Calculated properties

With rev-vdW-DF2//r2SCAN+rVV10, we obtain for EtSH adsorbed on α-quartz SiO2(10-10) with 7.6 vicinal silanols per nm² (coverage 0.76 per nm², intact) (remark: the same calculation in r2SCAN+rVV10 missed its lab check) an Ead (negative values indicate attraction to the surface) of -0.46 eV.